First-principles data

Task: estimate the r2SCAN result for nickelskutterudite (NiAs$_3$).
Answer: calculated energy band gap 0.00 eV

Task: estimate the PBEsol result for HfZrS$_4$ [P$\bar{4}$m2].
Answer: V/N 19.9 Å³ per atom

Q: What does PBE give for BaPbTiSnO$_6$ [Ama2]?
A: The ρ$_{calc}$ is 6.603 g/cm³, the ⟨d$_{NN}$⟩ is 2.062 angstrom, the lattice constant a is 7.862 angstrom, the b-axis lattice constant is 7.822 angstrom and the length of lattice vector c is 9.930 angstrom.

Q: What does PBE give for PdCo5 [P-6m2] (-1.2% biaxial strain in the (11-20) plane)?
A: The magnetic moment is 1.43 μB per atom.